First-principles data

Al1 Co2 Sc2 in Immm by r²SCAN → shortest Co–Co bond length 2.25 Å, minimum Co–Al interatomic distance 2.49 Å, minimum Sc–Co interatomic distance 2.66 Å
I4 K10 O3 in I4/mmm by r2SCAN+rVV10 → formation energy -1.48 eV/atom
C14H9IN2 in P-1 by r2SCAN+rVV10 → I 5p electron count per atom (filled states) 4.9, band center ε_5p − E_VBM of occupied I states -1.61 eV
H2 I3 Pu1 in P-1 by r2SCAN+rVV10 → shortest H–H bond length 0.75 Å, minimum Pu–I interatomic distance 3.10 Å
Al1 Pt2 Rh1 in Cmmm by r²SCAN → minimum Pt–Al interatomic distance 2.71 Å, minimum Pt–Rh interatomic distance 2.71 Å
Cu3NiO(PO4)2 in P21/c by r2SCAN+U → mh at 2° to [001] 19 m_0, hole effective mass along b 21 m_0
Br3 Cl3 Zr2 in Pm by r2SCAN+rVV10 → Zr 4d electron count per atom (filled states) 2.5, band center ε_4d − E_VBM of occupied Zr states -4.32 eV, Br 4p electron count per atom (filled states) 5.3, band center ε_4p − E_VBM of occupied Br states -4.66 eV, Cl 3p electron count per atom (filled states) 5.3, band center ε_3p − E_VBM of occupied Cl states -5.47 eV
B1 Ga3 Ta5 in P6_3/mcm by r²SCAN → interband contribution to ε2 at 0.5 eV 71, interband contribution to ε2 at 0.75 eV 41, interband contribution to ε2 at 1 eV 30, interband contribution to ε2 at 1.25 eV 23, interband contribution to ε2 at 1.5 eV 24, interband contribution to ε2 at 2 eV 22
In1 Nb2 Ti1 in P4/mmm by r²SCAN → ε1 at 633 nm -0.38, imaginary dielectric function ε2(633 nm) 26
Fe4 Pt1 Rh1 in F-43m by r²SCAN → ε1 at 633 nm 1.6, imaginary dielectric function ε2(633 nm) 27
Hf6MnAs2 in P-62m by r²SCAN → slope of ln(magnetic moment) vs. ln(volume) 2.56, inverse volume compressibility 128 GPa
Bi2 Hf1 Mg1 Pd2 in I-42d by r²SCAN → Hf 5d electron count per atom (filled states) 2.8, occupied Hf 5d band centre relative to EF -2.97 eV, Pd 4d electron count per atom (filled states) 9.3, occupied Pd 4d band centre relative to EF -4.23 eV, Bi 6s electron count per atom (filled states) 1.7, occupied Bi 6s band centre relative to EF -11.83 eV
C18H2BrClF10 in P-1 by r2SCAN+rVV10 → average Bader volume per C atom 8.7 Å^3, average Bader volume per H atom 6.5 Å^3, average Bader volume per Br atom 35.2 Å^3, average Bader volume per Cl atom 27.2 Å^3, average Bader volume per F atom 15.6 Å^3
Ca2 N3 V1 in Cmc2_1 by r²SCAN → electron effective mass along c 1.3 m_0, electron effective mass me* along the a direction 2.9 m_0, electron mass parallel to the b-axis 4.2 m_0
C4H10CoKN2O7 in P2/c by r2SCAN+SOC → valence-band spin splitting 0.00 meV, linear-in-k valence-band spin-splitting parameter 0.00 eV Å, conduction band spin-splitting energy 0.00 meV, k-linear conduction-band spin-splitting coefficient 0.00 eV Å
Br8 Na1 Rb4 Tl3 in R-3m by r2SCAN+rVV10 shifted to the HSE06 gap → index of refraction at 589 nm for light polarized perpendicular to the c-axis 1.87, nc(589 nm) 1.86
MgNb2Rh2 in P4/mbm by r²SCAN → N_4d(EF) of Nb in states/(eV·Nb atom) 1.01, N_4d(EF) of Rh in states/(eV·Rh atom) 0.43
C8H8N6NiS2 in P2_1/c by r2SCAN+rVV10 → electron mass parallel to the b-axis 5.2 m_0
Ca2ZnSnO5 in Cmc21 by r²SCAN → Vzz(Zn) 1.90 ×10²¹ V/m², EFG asymmetry parameter η at the Zn site 0.84, modulus of the zinc nuclear quadrupole coupling e²Qq/h 5.61 MHz, position of the highest-frequency peak in the zinc NQR spectrum 1.52 MHz, Vzz(Sn) -8.97 ×10²¹ V/m², EFG asymmetry parameter η at the Sn site 0.90
Ag1 In6 Sr1 in P4/mmm by r²SCAN → Ag 4d electron count per atom (filled states) 9.7, occupied Ag 4d band centre relative to EF -5.51 eV, In 5s electron count per atom (filled states) 1.1, occupied In 5s band centre relative to EF -5.83 eV, In 5p electron count per atom (filled states) 2.2, occupied In 5p band centre relative to EF -3.11 eV
B1 Cr1 Fe1 in Fmmm by r²SCAN → plasma frequency ωp 1.88 eV, root mean square (RMS) electron velocity on the Fermi surface 1.66 ×10⁵ m/s, ρ0 × λ 25.5 ×10⁻¹⁶ Ω m², minimum unscreened plasma frequency 1.34 eV, largest principal value of ωp 2.22 eV, ρλ along the most favorable axis 18.8 ×10⁻¹⁶ Ω m²
Ag2 Br6 Hf1 in R-3 by r2SCAN+rVV10 → average Bader volume per Ag atom 20.8 Å^3, average Bader volume per Hf atom 12.5 Å^3, average Bader volume per Br atom 32.8 Å^3
Sc1 Te4 Ti1 in P2/m by r2SCAN+rVV10 → occupied Te 5p band centre relative to EF -2.15 eV
Au1 F8 H2 Rb1 in C2/m by r2SCAN+rVV10 shifted to the HSE06 gap → real part of the refractive index for E ∥ b at 589 nm 1.59, real part of the refractive index at 589 nm with the electric field 18° off the a axis 1.61, refractive index at 589 nm at 30° to the c axis 1.65
Cl5 K1 Na1 Y1 in C2/c by r2SCAN+rVV10 → energy above the hull (EAH) 66 meV/atom, cohesion energy 4.05 eV/atom, density 2.30 g/cm^3
Th2Co17 in R-3m by r²SCAN → DOS at EF with SOC 1.00 per eV per atom
La3 Ni4 Zn7 in C2/m by r²SCAN → average Bader charge of La 1.36 e, average Bader charge of Ni -0.68 e, average Bader charge of Zn -0.20 e
Al1 Ir1 O6 Sr2 in Fm-3m by r²SCAN → B0 189 GPa
Au1 La1 Pt1 Sn2 in P4/nmm by r²SCAN → calculated electronic band gap 0.00 eV
KEuI3 in Cmcm by HSE → calculated min. direct gap 3.12 eV, calculated band gap with SOC 2.83 eV
SrIrSn5 in P4/mmm by r²SCAN → interband contribution to ε2 at 3 eV 17, interband contribution to ε2 at 5 eV 6.6
CsV2Cl6 in C2/m by r2SCAN+U+rVV10 → net magnetic moment μ 0.56 μB per atom